DFT results

formula	space group	system	theory	result
MoRh	P-6m2	on the lattice of RuRh	DFT-r2SCAN	mean distance to the nearest neighbour 2.659 Å; mean distance from the Mo site to its 12 nearest neighbours 2.683 Å
ScSb3S6	R-3	-	DFT-HSE06	theoretical band gap 2.4 eV
Al4CuTi	Amm2	-	DFT-PBEsol	formation energy -0.3 eV/atom
Ag2Mn	P4/nmm	on the lattice of TiAg2	PBEsol+DMFT	largest lasting moment of a d shell in the paramagnet 3.692 μB; largest instantaneous moment of a d shell 3.813 μB